When a ruthenium atom occupying an indium lattice site in cubic InAs [F$\bar{4}$3m] is calculated with DD-RSH-CAM, the distance from the Ru atom to its nearest neighbour, As (charge 0) is 2.40 Å and the displacement of the Ru atom from the lattice site (charge 0) is 0.03 Å.